Computed values

ordered ZnSe₀.₅S₀.₅ [#160], native selenium interstitial, growth conditions giving the lowest defect formation energy by r2SCAN with HSE06 band edges → formation energy at the VBM for charge state +1 2.06 eV, formation energy at the VBM for charge state 0 2.33 eV, formation energy at the VBM for charge state -2 7.68 eV
SnTi₄Te₈ [#166] by DFT (r2SCAN) → T_Curie 169 K
CrMnBr₆ [#12] by hybrid DFT (HSE06) → computed bandgap energy 0.13 eV
Cs3Y(PO4)2 [P21], V on Y's site, site 2a at 0.16 0.15 0.66 by r2SCAN with HSE06 band edges → zero-phonon line (ZPL) for electron capture at q = +1 3.64 eV, relaxation energy E_rel (electron capture, initial charge +1) 1.17 eV, ⟨ħω⟩ (e⁻ capture, initial q = +1) 94 meV, classical nonradiative multiphonon (NMP) barrier for electron capture in charge state +1 1.31 eV, emission maximum assuming radiative electron capture by a center of charge +1 2.47 eV, emission FWHM at room temperature for electron capture in charge state +1 0.80 eV
ZnAuRu [#129], recoil-free γ-ray resonance absorption by gold-197 by DFT (r2SCAN) → QS(Au) 0.92 mm/s, EFG tensor eigenvalue Vzz for Au 8.72 ×10²¹ V/m², Au quadrupolar asymmetry parameter ηQ 0.00
La3OsCl3 [P21/m] by r2SCAN+rVV10 → EFG tensor eigenvalue Vzz for Os 26.3 ×10²¹ V/m², Os quadrupolar asymmetry parameter ηQ 0.64, magnitude of the Os quadrupole coupling constant 546 MHz, highest-frequency Os NQR line 291 MHz
Co₀.₇₅Ni₀.₂₅TiO₃ [#148], chemically disordered alloy by r2SCAN+U → mixing enthalpy 0.8 meV atom⁻¹, interaction parameter of mixing Ω_mix 0.022 eV per shared site, net magnetic spin moment μ_spin 0.00 μB/atom
Cu₃Ba₂NaS₅ [#12], geometry: r2SCAN by G0W0@HSE06 → computed bandgap energy 2.30 eV